First-principles data

| crystal | symmetry | case | method | remark | result | experiment |
|---|---|---|---|---|---|---|
| trigonal Pb3Ge2Sn | #156 | - | r2SCAN | doubtful: it includes the strain energy of another functional's geometry | E_f 0.19 eV per atom | - |
| monoclinic CSn2N4 | #6 | - | PBEsol | - | E_f 0.64 eV per atom | - |
| bunsenite (NiO) | - | -1% (110) biaxial strain | PBE | - | calculated band gap 0.00 eV | unstrained NiO (Fm-3m): band gap = 4.2 eV (probably from optical gap) |
| orthorhombic RuNbO4 | #65 | +1.6% (100) biaxial strain | PBE | - | calculated band gap 0.00 eV | - |